Formula, Symmetry, Case, expt., Method, Result
GeSi4C4Sn, P3m1, -, -, rev-vdW-DF2, volume 13 Å³ per atom
hafnium silicate (HfSiO4), R-3m, at the lattice parameters of GeSiO4, unstrained HfSiO4 (amorphous): band gap 6.0 eV, SCAN, calculated band gap 4.1 eV
ordered Sr0.5Ba0.5O, R-3m, at 4 GPa, -, PET-MAD-S 1.6 (machine-learned potential), bulk modulus 97 GPa
IrPdSi2, Pmn2_1, biaxially strained by -3% in the (001) plane, -, PET-MAD-S 1.6 (machine-learned potential), "energy relative to the unstrained cell 27.11 meV/atom; mean in-plane stress, positive in tension -10.53 GPa"